Computed values

1. 5-layer stack of WSe2 in AbA CaC AbA BcB CbC stacking, site letters run upward through the stack, cations lowercase and anions uppercase: optB86b-vdW (remark: not checked against measurements) valence-band maximum (VBM) vs. vacuum above the slab -5.087 eV, E<sub>CBM</sub> − E<sub>vac</sub> (top side) -4.019 eV
2. charge-compensated Ga/Sc co-doped polar orthorhombic ZrO<sub>2</sub> (Pca2_1) with Ga on 3.12% and Sc on 3.12% of cation sites and vacancies on 1.56% of O sites, cell and ions relaxed to zero stress, single Zr<sub>30</sub>GaScO<sub>63</sub> SQS cell: GGA-PBEsol (remark: not checked against measurements) calculated E<sub>g</sub> (counting any defect levels) 3.52 eV
3. NiO + H⁻ channel of DEA to gaseous Ni(O)H: B2GP-PLYP-D3(BJ)//ωB97X-D3(BJ) (remark: not checked against measurements; a ground state's spin is unsure; spin-contaminated) thermochemical threshold E<sub>th</sub>(0 K) 1.88 eV
4. Gd-doped polar orthorhombic HfO<sub>2</sub> (Pca2₁) with Gd on 6.25% of cation sites and charge-compensating vacancies on 1.56% of O sites, biaxially strained (-3%) (001) film, one Hf<sub>30</sub>Gd<sub>2</sub>O<sub>63</sub> special quasi-random supercell, monodomain state, direction 1 the long axis and direction 3 the polar axis, with P measured from fluorite: GGA-PBEsol (remark: not checked against measurements) elastic stiffness C<sub>11</sub> 448 GPa, elastic stiffness C<sub>22</sub> 379 GPa, elastic stiffness C<sub>33</sub> 419 GPa, elastic stiffness C<sub>23</sub> 153 GPa, elastic stiffness C<sub>13</sub> 151 GPa, elastic stiffness C<sub>12</sub> 209 GPa
5. Ga<sub>2</sub>Sr (space group P6/mmm), r2SCAN-relaxed structure: HSE Sharvin conductance per unit area through the (0001) plane 0.225 ×10¹⁵ S/m², Sharvin conductance per unit area through the (10-10) plane 0.393 ×10¹⁵ S/m², Sharvin conductance per unit area through the (11-20) plane 0.390 ×10¹⁵ S/m², Sharvin conductance per unit area through the (10-11) plane 0.345 ×10¹⁵ S/m²
6. W segregated at the Σ5 (210)[001] symmetric tilt grain boundary in fcc Ir, solute coverage of one atom per 0.83 nm²: GGA-PBEsol (remark: the same calculation in r2SCAN missed its lab check) min E<sub>seg</sub> vs. substitutional solute in bulk Ir (E<sub>seg</sub> < 0: segregation favored) -0.11 eV
7. amorphous InGaZnO4 (cooled at 3 K/ps), O atom (bonded to 1 In and 2 Ga; to 2 In and 1 Ga without the defect; 2.90 Å from the defect) at an O vacancy holding one H (charge +1; as H on metal; the missing O was bonded to 1 Ga and 2 Zn; nearest metals Ga at 1.5 Å, Zn at 2.0 Å, Zn at 2.6 Å, Ga at 2.9 Å and Ga at 2.9 Å): r²SCAN (remark: not checked against measurements; a learned potential made the glass; includes a lasting rearrangement of the glass; without the cell's charged background, about 0.2 eV higher per unit of positive charge; with the core hole its sign may differ) initial-state O 1s core-level shift (CLS) from the mean O binding energy in the defect-free film -0.24 eV, initial-state O 1s core-level binding energy shift relative to the same atom in the defect-free structure 0.25 eV
8. clean Si(001)-2×1 with a single Ga atom immediately beneath the site, reaction SiH3CH3(g) → SiH2CH3* + H* (dissociative adsorption) at the two atoms of one dimer (bare Si and bare Si), A = 2.36 nm² per surface cell: RPBE//r²SCAN+rVV10 (remark: not checked against measurements) E<sub>ads</sub> before reaction (negative = bound) 0.09 eV, energy change on going from the separated reactants to the product -1.62 eV
9. amorphous In-Ga-Zn-O (In:Ga:Zn = 1:1:2), O atom (bonded to 2 Ga and 1 Zn; 2.77 Å from the defect) at an O vacancy (charge 0; the missing O was bonded to 1 Ga and 2 Zn; nearest metals Ga at 1.5 Å, Zn at 1.6 Å, Zn at 2.0 Å, Zn at 3.5 Å and Zn at 3.6 Å): r²SCAN (remark: not checked against measurements; a learned potential made the glass; with the core hole its sign may differ) initial-state O 1s core-level shift (CLS) from the mean O binding energy in the defect-free film 0.08 eV, initial-state O 1s core-level binding energy shift relative to the same atom in the defect-free structure 0.02 eV
10. 5-atom ruthenium nucleus on the clean TiC(100) surface, most stable structure located, not reacted with the substrate: GGA-PBEsol (remark: the same calculation in r2SCAN+rVV10 missed its lab check; rests on an intact structure that is metastable against reacting with the surface) E<sub>frag</sub> (3 + 2 atoms, fragments adsorbed) 2.39 eV
11. amorphous indium zinc oxide with an atomic In:Zn ratio of 1:2, In atom (bonded to 5 O; 3.61 Å from the defect) at an O vacancy holding two H (charge 0; as two H on metals; the missing O was bonded to 2 In and 2 Zn; nearest metals Zn at 1.9 Å, In at 2.1 Å, In at 2.2 Å, Zn at 3.0 Å and Zn at 3.3 Å): r²SCAN (remark: not checked against measurements; a learned potential made the glass; with the core hole its sign may differ) initial-state In 1s core-level shift (CLS) from the mean In binding energy in the defect-free film -0.05 eV, initial-state In 1s core-level binding energy shift relative to the same atom in the defect-free structure -0.20 eV
12. RuSi (space group Pm-3m): RPBE on rescaled r²SCAN geometries DOS_bulk(E<sub>F</sub>) 0.135 states/(eV atom)
13. the reaction C2H2* → 2 CH* on Rh(111) precovered with 23.8 B per nm², 1.01 nm² cell: harmonic transition-state theory on r²SCAN+rVV10//rev-vdW-DF2 (remark: the same calculation in rev-vdW-DF2 missed its lab check on clean surfaces' barriers; the layer has a lower arrangement that the search missed; the surface itself rearranges; counts from the reactant's rearranged layer; the top may be too high, as its layer is in a higher form than the reactant's; the slab's lower magnetic state isn't used) log10 of the fraction of gas-phase collisions with the surface that lead to reaction at 300 °C 0.0
14. amorphous SiO2 of ordinary density, built by bond switching, one He atom, at one cell's bottleneck, in a ring of 11 Si and 11 O atoms, centred 2.53 Å from the nearest atom of the undisturbed glass, closest contact He to O 2.57 Å: PBE0-D3(BJ) on r²SCAN+rVV10 geometries (remark: the same calculation in r2SCAN+rVV10 missed its lab check on average over such films; the glass is a bond-switching model) permeation activation energy E<sub>P</sub> (maximum along the most favorable pathway through the glass, measured from the free gas) 0.02 eV, activation energy for diffusion, from the most stable site to the top of the easiest path through the glass 0.07 eV
15. amorphous HfO2 on amorphous SiO2, O atom (bonded to 1 Si at 1.62 Å and 2 Hf at 2.13 to 2.32 Å; 2.4 Å from the defect's centre; 1.0 Å into the amorphous HfO2 from the interface) at an O vacancy (charge 0; 2.7 Å into the amorphous HfO2 from the interface) in a stack: HSE06 ΔSCF (remark: atoms' shifts narrowly missed their lab check; one small model of the interface) O 1s BE shift (reference: mean peak position inside the amorphous HfO<sub>2</sub>, defect absent) 0.78 eV
16. first transition state in the aqueous cleavage of the Si-O bond of Si(CH3)3-OSiH3 (a cluster model of a low-k organosilicate) by OH⁻ with N(CH3)4⁺, 3 further explicit waters, etchant at 1 mol/L, its parts already together, associative path; at this point: Si-O forms: B3LYP-D4/C-PCM Si–O distance to the leaving group 1.752 angstrom, magnitude of the unstable-mode frequency 122 cm^-1, Si-O distance (forming bond) 2.374 angstrom, angle between the forming bond and the leaving-group bond 176 degrees
17. Ge (space group Fd-3m), ordered Si-for-Ge substitution (1 per 2 Ge sites), neutral GeSi supercell, space group F-43m, uniaxial tension along [111], all other stress components relaxed: RPBE (remark: not checked against measurements; earlier instabilities weren't tested) tensile σ<sub>ideal</sub> (first true-stress peak) 14.4 GPa, engineering strain at the peak of the tensile stress–strain curve 17.5 %, solute-induced relative change in the host's ideal strength in tension 32.3 %
18. ZrSi<sub>2</sub> (space group Cmcm), H at a vacancy trap on the Zr sublattice, 1 Si and 1 Zr around the H atom, energy to form the vacancy counted, H<sub>2</sub> gas as the H source, removed Zr placed in a pure Zr reservoir: r²SCAN (remark: not checked against measurements; it has a very soft mode at the vacancy, so its vibrations are rough) zero-point-corrected energy of solution ΔE<sub>sol</sub> 4.18 eV
19. heavily lead-doped SiGe (F-43m, 1.5×10²¹ dopant atoms/cm³ on 6.25% of the germanium sites), long-range-ordered alloy, regularly spaced neutral dopants, constrained to the pristine r2SCAN cell, no SO coupling: LAK on r²SCAN geometries (remark: not checked against measurements) VBM shift upon doping, with host-core alignment 0.099 eV, spectral weight retained by the valence band edge 95 %, Pb-projected weight of the valence-band edge 6.8 %, doping-induced conduction band edge shift (aligned at the host cores) -0.003 eV, spectral weight retained by the conduction band edge 96 %, lead character of the conduction band edge 4.9 %
20. hydroxylated m-ZrO<sub>2</sub>(-111) slab carrying 4.5 bridging OH per nm², reaction MoCl5 → MoCl4* + Cl*, A = 1.33 nm² per cell: optB88-vdW//r²SCAN+rVV10 (remark: r2SCAN+rVV10 missed its lab check on barriers; an unconfirmed saddle; other bonds change too; the saddle may be that of another motion) E<sub>TS</sub> − E(separated reactants) -2.73 eV
21. ethylcyclopentadienyl dissociation to cyclo[C(CHCH<sub>3</sub>)CHCHCHCH] + H (all species adsorbed on Ru(0001)): optB88-vdW//rev-vdW-DF2 (remark: the same calculation in rev-vdW-DF2 missed its lab check) activation energy from the adsorbed reactant 0.24 eV
22. bare m-HfO<sub>2</sub>(001) in a rearranged geometry after 1:2 exchange of oxygen for bromine at 5.7 O sites/nm², surface area of 1.05 nm² per cell: r²SCAN+rVV10 (remark: a rebuilt layer, which a real surface needn't reach) surface-modification-induced change in vacuum level relative to the electrostatic potential at the slab center 0.50 eV
23. one Mo atom on free-standing graphene with a divacancy whose 4 rim atoms are replaced by N and O in turn: r²SCAN+rVV10 (remark: not checked against measurements; leaving the opening costs more) E<sub>b</sub> for penetration through the sheet, from the landing site 0.14 eV
24. otherwise Cl-covered Si(001)-2×1, reaction SiH2Br2(g) → SiH2Br* + Br* (dissociative adsorption) at the two atoms of one dimer (bare Si and bare Si), 2.36 nm² cell: rev-vdW-DF2//r²SCAN+rVV10 (remark: r2SCAN+rVV10 missed its lab check on barriers) activation energy from the adsorbed state 0.11 eV, relative energy of the TS (separated reactants = 0) -0.72 eV, activation barrier for the reverse reaction 1.54 eV
25. an antiparallel bilayer of ZrSe2 midway between AbC AcB and AbC BaC stacking, at +2% biaxial strain, sites lettered from the bottom, anions in capitals: optB86b-vdW (remark: not checked against measurements; sensitive to the choice of valence shells) stacking energy with respect to AbC AcB 13.57 meV per unit cell, distance from the top atomic plane of the lower layer to the bottom atomic plane of the upper layer 3.165 angstrom
26. NiSi (space group Pnma), S<sub>i</sub> center: PBEsol + defect scattering theory (remark: not checked against measurements; a host atom left its site as it relaxed) isotropic average of the dilute-limit defect resistivity per at.% 35.6 μΩ cm per at.%
27. amorphous In-Ga-Zn-O (In:Ga:Zn = 5:1:6), O atom (bonded to 2 In and 2 Zn; 3.83 Å from the defect) at interstitial H (charge -1; as a hydroxyl; nearest metals Zn at 2.4 Å, Ga at 2.5 Å, Zn at 2.6 Å, In at 2.8 Å and In at 3.0 Å): r²SCAN (remark: such values missed their lab check; a learned potential made the glass; it may ionize in a larger cell; metals trap two of the electrons, and in HSE06 such forms are almost never as stable as charge +1) ¹⁷O NMR quadrupolar coupling parameter C_Q 2.08 MHz, electric-field-gradient (EFG) asymmetry η 0.25
28. gaseous OiPr, name: isopropoxyl radical: ωB97X-D3(BJ) shortest C–H bond length 1.090 angstrom, longest C–H bond distance 1.102 angstrom, shortest bond distance r(C–C) 1.526 angstrom, longest C–C bond distance 1.546 angstrom, C–O bond length 1.374 angstrom
29. amorphous In-Ga-Zn oxide (In:Ga:Zn = 4:2:3), O atom (bonded to 2 In, 1 Ga and 1 Zn at 1.84 to 2.61 Å), defect-free, quenched sample 2: HSE06 on r²SCAN geometries (remark: such values missed their lab check; a learned potential made the glass) ¹⁷O NMR quadrupolar coupling parameter C_Q 3.95 MHz
30. CoSi (space group P213), free-standing 2.41 nm thick (100) film, 44 atomic layers, both faces Co/Si-terminated and cut 0.87 Å above the next Co/Si layer: PBEsol on rescaled r²SCAN geometries (remark: functionals differ widely on its moments) largest local magnetic moment on any atom 0.00 μ_B
31. monoclinic Ga<sub>2</sub>O<sub>3</sub>, (H<sub>i</sub>–H<sub>i</sub>) defect complex, ground-state structure at each charge state q: HSE (remark: the pair may not be bound; not checked against measurements) formation energy change ΔE<sub>form</sub> at the VBM for defect charge +2 and a -1.5% hydrostatic change in cell volume 104 meV, formation energy change ΔE<sub>form</sub> at the VBM for defect charge +2 and a +1.5% hydrostatic change in cell volume -108 meV, E<sub>form</sub>(ε<sub>biax</sub> = -2%) − E<sub>form</sub>(ε<sub>biax</sub> = 0), (001) plane, q = +2, E<sub>F</sub> = E<sub>V</sub> 133 meV, E<sub>form</sub>(ε<sub>biax</sub> = +2%) − E<sub>form</sub>(ε<sub>biax</sub> = 0), (001) plane, q = +2, E<sub>F</sub> = E<sub>V</sub> 2 meV, ΔE<sub>f</sub> (q = +2, E<sub>F</sub> = E<sub>VBM</sub>) at -1% strain under uniaxial stress along [100] 35 meV, ΔE<sub>f</sub> (q = +2, E<sub>F</sub> = E<sub>VBM</sub>) at +1% strain under uniaxial stress along [100] -36 meV
32. GaAs (space group F-43m), Si substituting for As at the (110) antiphase boundary, after in-plane rigid-body translation from the ideal configuration, in the -1 charge state: r²SCAN (VASP) Bader charge of Si at the site nearest the fault plane 0.2 e, closest silicon–arsenic contact at the position nearest the plane of the fault 2.385 angstrom, off-center displacement of Si at the site closest to the fault plane 0.04 angstrom, Bader charge of Si far from the fault -0.1 e, shortest Si–Ga bond length far from the fault 2.375 angstrom, off-site shift Δr(Si) at a site remote from the fault 0.00 angstrom